formula & symmetry & system & functional & remark & result \\
\hline
rhombohedral Nb5CN4 & R-3m, No. 166 & at 10 gigapascals & GGA-PBEsol & - & DOS near E_F (about ±0.2 eV) 0.419 states/eV per atom \\
orthorhombic ordered Ta0.5Nb0.5Bi & Imm2, No. 44 & - & GGA-PBEsol & - & bulk modulus K 125 GPa \\
orthorhombic AlB7N8 & Pmm2, No. 25 & at 2 gigapascals & DFT-LDA & - & electron effective mass m* 0.52 m_0 \\
rhombohedral In4SiGe3O14 & R-3m, No. 166 & -3% strain applied along the [1-100] axis & HSE06@PBE & - & calculated E_gap 2.86 eV \\
Al2AsP & P3m1 & +1.5% biaxial strain in the (10-10) plane & GGA-PBE & - & E_strain 4.621 meV/atom; ⟨σ_∥⟩ (tension positive) 2.233 GPa \\
monoclinic ordered ZrI1.5Br1.5 & Pm, No. 6 & - & PET-OMat-S+D3(BJ) (machine-learned potential) & - & bulk modulus K 15 GPa \\
monoclinic GaAlO3 (gallium aluminum oxide) & Cm, No. 8 & - & MACE-MPA-0 (machine-learned potential) & - & heat of formation -2.57 eV per atom \\
Ti2NbVO8 & Immm & -2.4% biaxial strain in the (010) plane & WC & - & DOS near E_F (about ±0.4 eV) 0.360 states/eV per atom; DOS spin polarization near E_F 66.88 %; largest local spin magnetic moment μ_spin 1.234 μB \\
ordered SnSe0.25S1.75 & - & free-standing 2D crystal & rVV10 & doubtful & ionization potential (IP) 6.67 eV \\
rhombohedral SbGaSe2Te & R3m, No. 160 & - & DFT-LDA & doubtful: it includes the strain energy of another functional's geometry & heat of formation -0.24 eV per atom \\
TiMoS4 & P-6m2 & - & rev-vdW-DF2 & - & mean atomic volume 18.4 Å³/atom \\
monoclinic PtNi3GeSi3 & Pm, No. 6 & (001) biaxial strain, ε = -0.8% & SevenNet-0 (machine-learned potential) & - & E_strain 0.854 meV/atom; ⟨σ_∥⟩ (tension positive) -1.277 GPa \\
tetragonal Cs2AuPI6 & P4/mmm, No. 123 & - & r²SCAN & - & heat of formation -0.88 eV per atom \\
orthorhombic ordered Ta0.5Nb0.5N & Imm2, No. 44 & - & r²SCAN & - & mean atomic volume 10.8 Å³/atom \\
monoclinic Si4CSn3 & Pm, No. 6 & - & r²SCAN & - & DOS near E_F (about ±0.2 eV) 0.183 states/eV per atom \\
tetragonal SrCu2Sb2 (strontium copper antimonide) & P4/nmm, No. 129 & (001) biaxial strain, ε = +1% & PET-OMAD-S (machine-learned potential) & - & mean atomic volume 22.0 Å³/atom \\
CrAl2 & P6/mmm & - & GGA-PBEsol & - & calculated density 4.351 g/cm3; mean nearest-neighbor separation 2.497 Å; length of lattice vector a 4.267 Å; unit-cell edge length c 2.565 Å; average distance from the Al site to its 3 nearest neighbors 2.463 Å \\
tetragonal BSbO4 & I-4, No. 82 & - & DFT-LDA & - & mean atomic volume 12.6 Å³/atom \\
anatase hafnium oxide & - & - & GGA-PBEsol & doubtful & reciprocal of the direction-averaged inverse hole effective mass 1.061 m_0 \\
WMoO6 & Cmm2 & started as Cmm2 (form 1) & GGA-PBEsol & doubtful & direction-averaged optical dielectric constant 6.116; static refractive index n(0) averaged over directions 2.473 \\
BaSrHf2O6 & P4/mmm & on the lattice of BaSrTi2O6 & HSE & - & calculated E_g (direct) 5.532 eV \\
ordered Ge0.5Sn0.5Se2 & - & free-standing 2D crystal, keeping the ZrSnSe4 lattice & DFT-LDA & - & electron affinity 5.96 eV \\
monoclinic SnSiGeAs4 & P2, No. 3 & (001) biaxial strain, ε = -1% & SevenNet-l3i5+D3(BJ) (machine-learned potential) & - & mean atomic volume 24.0 Å³/atom \\
NbWO4 & Cmmm & -0.8% uniaxial strain along [100] & GGA-PBE & - & E_strain 1.331 meV/atom; uniaxial tensile stress (negative in compression) -4.480 GPa \\